non-crystalline In–Ga–Zn oxide with [In]:[Ga]:[Zn] = 1:4:1, O atom (neighbours Ga at 1.81 Å (which has 4 O), Zn at 1.94 Å (4 O), In at 2.01 Å (5 O)), quenched, defect-free, sample ID 3 / LAK ΔSCF on r²SCAN geometries (remark: not checked against measurements; a learned potential made the glass) / O 1s core-level binding energy shift relative to the O average in the defect-free film: -0.50 eV
non-crystalline In–Ga–Zn oxide with [In]:[Ga]:[Zn] = 4:2:3, O atom (neighbours Ga at 1.90 Å (which has 4 O), Zn at 2.06 Å (4 O), In at 2.10 Å (4 O), In at 2.29 Å (5 O); 2.2 Å from the defect) at an O vacancy (charge +2; the missing O was bonded to 2 In, 1 Ga and 1 Zn; nearest metals In at 2.1 Å, Zn at 2.3 Å, Ga at 2.5 Å, In at 2.7 Å and In at 3.4 Å) / HSE06 ΔSCF on r²SCAN geometries (remark: not checked against measurements; a learned potential made the glass; without the cell's charged background, about 0.2 eV higher per unit of positive charge) / O 1s core-level binding energy shift relative to the O average in the defect-free film: 0.88 eV
amorphous In-Zn mixed oxide with a molar In-to-Zn ratio of 1:2, O atom (neighbours Zn at 1.94 Å (which has 4 O), Zn at 2.05 Å (5 O), In at 2.18 Å (5 O), In at 2.24 Å (6 O)), quenched, defect-free, sample ID 5 / r²SCAN ΔSCF (remark: not checked against measurements; a learned potential made the glass) / O 1s core-level binding energy shift relative to the O average in the defect-free film: -0.05 eV
amorphous Ga-Zn mixed oxide with a molar Ga-to-Zn ratio of 2:1, O atom (neighbours Ga at 1.82 Å (which has 4 O), Zn at 1.87 Å (4 O), Zn at 2.02 Å (4 O); 3.33 Å from the defect) at an O vacancy holding one H (charge -1; as H on metal; the missing O was bonded to 3 Ga; nearest metals Ga at 1.2 Å, Ga at 1.8 Å, Ga at 2.8 Å, Ga at 2.9 Å and Zn at 3.5 Å) / HSE06 ΔSCF on r²SCAN geometries (remark: not checked against measurements; a learned potential made the glass; metals trap two of the electrons; without the cell's charged background, about 0.2 eV higher per unit of positive charge) / O 1s core-level binding energy shift relative to the O average in the defect-free film: -0.81 eV
amorphous Ga-Zn mixed oxide with a molar Ga-to-Zn ratio of 1:1, O atom (neighbours Ga at 1.83 Å (which has 4 O), Ga at 1.86 Å (4 O), Zn at 2.03 Å (4 O)), quenched, defect-free, sample ID 6 / LAK ΔSCF on r²SCAN geometries (remark: not checked against measurements; a learned potential made the glass) / O 1s core-level binding energy shift relative to the O average in the defect-free film: -0.08 eV
non-crystalline In–Ga–Zn oxide with [In]:[Ga]:[Zn] = 1:3:6, random atom, without defects / LAK ΔSCF on r²SCAN geometries (remark: not checked against measurements; a learned potential made the glass) / site-averaged oxygen 1s core-electron binding energy shift (ΔCEBE) for the 6 sites bonded to 1 indium and 3 zinc atoms, relative to the oxygen mean in the defect-free film: -0.36 eV / average O 1s chemical shift for oxygen bonded to 4 Zn (3 sites, relative to the mean oxygen binding energy in the defect-free film): -0.06 eV / mean Zn 2p binding energy of 16 sites minus that of all Zn atoms in the defect-free film: 0.05 eV / lowest Zn 2p core-level shift among 16 sites, relative to the mean Zn 2p binding energy of the defect-free film: -0.53 eV / Zn 2p core-level binding energy shift relative to the Zn average in the defect-free film (maximum over 16 sites): 0.63 eV / site-to-site variation (1σ) in the Zn 2p core-level shift across 16 sites: 0.33 eV
amorphous Ga-Zn mixed oxide with a molar Ga-to-Zn ratio of 1:5, O atom (neighbours Ga at 1.82 Å (which has 4 O), Zn at 1.93 Å (4 O), Zn at 1.96 Å (3 O); 2.5 Å from the defect) at an O vacancy (charge 0; the missing O was bonded to 1 Ga and 3 Zn; nearest metals Zn at 1.5 Å, Zn at 1.6 Å, Zn at 1.6 Å, Ga at 2.6 Å and Zn at 3.2 Å) / r²SCAN ΔSCF (remark: not checked against measurements; a learned potential made the glass) / O 1s core-level binding energy shift relative to the O average in the defect-free film: -0.70 eV
(101)-oriented α-cristobalite SiO2 with a single-silanol surface concentration of 4.9 × 10¹⁴ cm⁻², O atom (in C3H8O3V; bonded to V; accepting an H bond from O) of the adsorbed product of the step O-VO(OiPr)2* + H2O → O-VO(OH)(OiPr)* + iPrOH (earlier: VO(OiPr)3 binds at O-H and loses OiPr as iPrOH), adsorbed at an areal density of 0.61/nm² / PBEsol ΔSCF on r²SCAN+rVV10 geometries (remark: not checked against measurements; the product may have lower forms) / core-level O 1s binding-energy shift (relative to O bonded to V in gaseous VO(OiPr)3): 0.44 eV
Ir(111) surface with a 1/4 ML (2×2) oxygen overlayer in fcc hollow sites, O atom (bonded to C; one of 2 alike) of intact adsorbed Co(CO)3(NO), adsorbed at an areal density of 0.98/nm² / PBEsol ΔSCF on r²SCAN+rVV10 geometries (remark: not checked against measurements; partly dissociated, with a bond stretched by over 18%; at best metastable, as a reacted form is lower) / O 1s binding energy shift relative to O bonded to C in gas-phase Co(CO)3(NO) (work function of the adsorbate-free surface added): -1.82 eV
HfO2 on Si(001), O atom (bonded to 2 Hf at 1.90 to 2.03 Å with an angle of 127°; 4.1 Å from the defect's centre; 2.4 Å into the amorphous HfO2 from the interface) at an O vacancy (charge +1; spin moment 1 μB; 3.2 Å into the amorphous HfO2 from the interface) in a stack / r²SCAN ΔSCF on HSE06 geometries (remark: atoms' shifts narrowly missed their lab check; one small model of the interface; the mean of any spin-split line; not converged with the cell's size) / O 1s core-level shift with respect to the mean binding energy in the interior of a-HfO2 without the defect: 0.16 eV
o-Hf0.5Zr0.5O2 layer with TiN(111) contacts on both sides and a surplus of 5.6 O atoms per nm², O atom (bonded to 1 Hf at 2.07 Å and 3 Ti at 2.09 to 2.34 Å; 2.9 Å from the defect's centre; 1.3 Å outside the electrode's outer plane that the polarization points towards) at Cl on N's site (0.9 Å into the electrode from the electrode's outer plane that the polarization points towards) in a stack / r²SCAN ΔSCF (remark: atoms' shifts narrowly missed their lab check; one small model of the interface; the oxide has a head-to-head domain wall; the shift's zero is unsure by a few tenths of an eV) / O 1s core-level shift vs. the average line 3–5.5 Å from the metal in pristine orthorhombic Hf0.5Zr0.5O2: -0.39 eV
hydroxyl-covered hexagonal La2O3(0001) bearing 10.0 OH groups per square nanometer, O atom (in AlClHO; bonded to H and Al; accepting an H bond from O) of the adsorbed product of the step O-AlMeCl* + H2O → O-AlCl(OH)* + CH4 (earlier: AlMe2Cl monomer binds at O-H and loses Me as CH4), adsorbed at an areal density of 0.83/nm² / PBEsol ΔSCF on r²SCAN+rVV10 geometries (remark: its lab check passed, but had no case like this; one of several forms of this termination; the surface is metastable, as it has a lower form; the substrate's O line converged slowly; the product may have lower forms; a little less sure, as it converged slowly) / XPS chemical shift of O 1s from the substrate component: 3.27 eV
amorphous In-Zn mixed oxide with a molar In-to-Zn ratio of 1:1, O atom (neighbours In at 2.03 Å (which has 5 O), In at 2.07 Å (6 O), In at 2.14 Å (6 O); 3.11 Å from the defect) at an O vacancy with one H 4.2 Å away (charge +1; as H on metal; the missing O was bonded to 3 In and 1 Zn; the metals nearest to the vacant site are In at 2.0 Å, In at 2.3 Å, In at 2.5 Å, Zn at 2.6 Å and Zn at 2.6 Å) / LAK ΔSCF on r²SCAN geometries (remark: not checked against measurements; a learned potential made the glass; without the cell's charged background, about 0.2 eV higher per unit of positive charge) / O 1s core-level binding energy shift relative to the O average in the defect-free film: -0.29 eV
cubic Y2O3 (Ia-3), F on O's site next to Ge on Y's site, charge +2, on the Y site with 6 O at 2.25 to 2.33 Å, atom: O with 1 Ge at 1.80 Å and 3 Y at 2.41 to 2.46 Å, 1.8 Å from the defect / HSE06 ΔSCF on r²SCAN geometries (remark: such values missed their lab check) / EB(O 1s) − EB(O 1s, perfect crystal): 1.73 eV
amorphous In-Zn mixed oxide with a molar In-to-Zn ratio of 2:1, O atom (neighbours Zn at 1.98 Å (which has 4 O), In at 2.17 Å (5 O), In at 2.21 Å (6 O), In at 2.32 Å (6 O); 2.87 Å from the defect) at interstitial H (charge -1; as H on metal; nearest metals In at 1.8 Å, Zn at 2.2 Å, Zn at 2.5 Å, In at 2.7 Å and In at 3.0 Å) / HSE06 ΔSCF on r²SCAN geometries (remark: not checked against measurements; a learned potential made the glass; usually not the lowest form at this charge; includes a lasting rearrangement of the glass; without the cell's charged background, about 0.2 eV higher per unit of positive charge) / O 1s core-level binding energy shift relative to the O average in the defect-free film: -0.05 eV
sandwich of non-crystalline Al2O3 between TiN(001) slabs (oxygen content raised by 5.2 atoms per nm²), O atom (bonded to 1 Ti at 1.85 Å and 2 Al at 1.98 to 2.00 Å; bonded to the added Ti; 3.9 Å into the amorphous Al2O3 from the electrode's outer plane) at Ti on Al's site (2.2 Å into the amorphous Al2O3 from the electrode's outer plane) in a stack / r²SCAN ΔSCF (remark: atoms' shifts narrowly missed their lab check; one small model of the interface; the stack has a lower, rebuilt form; the shift's zero is unsure by a few tenths of an eV) / O 1s core-level shift (CLS) referenced to the average binding energy 3 to 5.5 Å from the metal in amorphous Al2O3 with the defect absent: -0.51 eV
pristine cobalt (0001) substrate, O atom (in ClMoO2; bonded to Mo, and to 2 Co of the surface) of the adsorbed product of the step MoO2Cl2 → MoO2Cl* + Cl*, adsorbed at an areal density of 1.19/nm² / r²SCAN ΔSCF on r²SCAN+rVV10 geometries (remark: not checked against measurements; the product may have lower forms) / O 1s binding energy shift relative to O bonded to Mo in gas-phase MoO2Cl2 (work function of the adsorbate-free surface added): -3.06 eV / O 1s BE shift, initial-state part (adsorbate-free surface WF added, reference: O bonded to Mo in gas-phase MoO2Cl2): -0.05 eV / electronic relaxation part of the work-function-corrected oxygen 1s XPS shift vs. O attached to Mo in MoO2Cl2 vapour (Φ of the adsorbate-free surface added): -3.01 eV
non-crystalline In–Ga–Zn oxide with [In]:[Ga]:[Zn] = 3:1:1, O atom (neighbours Ga at 1.89 Å (which has 4 O), Zn at 2.08 Å (4 O), In at 2.15 Å (5 O), In at 2.18 Å (6 O); 2.64 Å from the defect) at an O vacancy holding one H (charge +1; as H on metal; the missing O was bonded to 2 In and 2 Zn; nearest metals Zn at 1.7 Å, Zn at 1.8 Å, In at 2.5 Å, In at 2.7 Å and Zn at 3.6 Å) / r²SCAN ΔSCF (remark: not checked against measurements; a learned potential made the glass; without the cell's charged background, about 0.2 eV higher per unit of positive charge) / O 1s core-level binding energy shift relative to the O average in the defect-free film: 0.66 eV
a-Ga2O3, O atom (neighbours Ga at 1.80 Å (which has 4 O), Ga at 1.83 Å (4 O), Ga at 1.92 Å (5 O)), quenched, defect-free, sample ID 5 / LAK ΔSCF on r²SCAN geometries (remark: not checked against measurements; a learned potential made the glass) / O 1s core-level binding energy shift relative to the O average in the defect-free film: 0.47 eV
amorphous Ga-Zn mixed oxide with a molar Ga-to-Zn ratio of 5:1, O atom (of a hydroxyl; neighbours Ga at 1.96 Å (which has 5 O), Ga at 1.97 Å (5 O); H at 1.005 Å; 1.01 Å from the defect) at interstitial H (charge +1; as a hydroxyl; nearest metals Ga at 2.3 Å, Ga at 2.4 Å, Ga at 2.5 Å, Ga at 2.6 Å and Ga at 3.4 Å) / r²SCAN ΔSCF (remark: a learned potential made the glass; includes a lasting rearrangement of the glass; without the cell's charged background, about 0.2 eV higher per unit of positive charge) / O 1s core-level binding energy shift relative to the O average in the defect-free film: 0.93 eV
p(2×2) asymmetric-dimer phase of clean Si0.5Ge0.5(100), O atom (bonded to Mo) of intact adsorbed MoO2Cl2, adsorbed at an areal density of 0.82/nm² / r²SCAN ΔSCF on r²SCAN+rVV10 geometries (remark: not checked against measurements; one random arrangement of the alloy; at best metastable, as a reacted form is lower; less sure, as electrons probably drifted into a level that the hole pulls down) / EB(O 1s) − EB(O 1s, O bonded to Mo in MoO2Cl2 gas): -2.40 eV / final-state component ΔE_final of the O 1s shift from O bonded to Mo in MoO2Cl2 gas: -2.75 eV
SiO2/Si(111) (model 2), O atom (bonded to 2 Si at 1.60 to 1.62 Å with an angle of 161°; 4.1 Å from the defect's centre; 1.9 Å into the amorphous SiO2 from the interface) at a Si dangling bond (backed by three Si, a centre of the Pb family) (charge 0; spin moment 1 μB; 1.1 Å into the Si from the interface) in a stack / PBEsol ΔSCF on HSE06 geometries (remark: atoms' shifts narrowly missed their lab check; one small model of the interface; the mean of any spin-split line) / ΔBE (O 1s, same atom, with defect minus without): -0.02 eV
amorphous Al2O3 on an amorphous In3GaZn2O8 substrate, O atom (bonded to 3 Al at 1.78 to 1.94 Å; 2.2 Å from the defect's centre; 5.3 Å into the amorphous Al2O3 from the other interface) at an O vacancy (charge +2; 5.2 Å into the amorphous Al2O3 from the interface) in a stack / r²SCAN ΔSCF on HSE06 geometries (remark: atoms' shifts narrowly missed their lab check; one small model of the interface; includes a wider rearrangement of the stack) / O 1s core-level shift with respect to the mean binding energy in the interior of a-Al2O3 without the defect: 1.14 eV
amorphous Al2O3 with 7.2 OH per nm², O atom (bonded to C and Hf; O-C 1.43 Å, O-Hf 1.97 Å; one of 2 alike) of intact adsorbed Hf(OtBu)4, coverage 0.45 per nm² / HSE06 ΔSCF on r²SCAN+rVV10 geometries (remark: not checked against measurements; one small patch, and a learned potential made the glass; the surface is metastable, as it has a lower form; partly dissociated, with a bond stretched by over 18%; a bond of the surface opens) / core-level O 1s binding-energy shift (relative to O bonded to C and Hf in gaseous Hf(OtBu)4): -0.81 eV